HfSi2O6 (space group C222)
functional: RPBE
V/N: 17 Å³/atom

Ge3Si3N8 (space group Pm)
functional: MACE-MPA-0 (machine-learned potential)
V/N: 12 Å³/atom

HgZnSSe (space group P3m1)
functional: r²SCAN
V/N: 24 Å³/atom

ordered AlP0.4As0.4Sb0.2 (space group I-4m2)
functional: GFN1-xTB (tight binding)
V/N: 22 Å³/atom